DFT results

r2SCAN+rVV10 gives a w-Al$_{0.67}$Sc$_{0.33}$N(0001) capacitor (Mo(110) electrodes, shorted, V = 0) (8 cation planes thick, ordered alloy with zigzag chains of the rarer cation, bcc Mo strained to fit the film, abrupt single-domain model, with Al in place of all the outermost cations at its top interface, polarized toward the top interface, at the interface that the polarization points away from) (remark: not checked against measurements) an areal density of Sc(film)–Mo(electrode) contacts of 15.7 per nm², a minimum Sc(film)–Mo(electrode) interatomic distance d$_{min}$ of 2.75 angstrom and a mean interfacial bond length between film Sc and electrode Mo of 3.29 angstrom.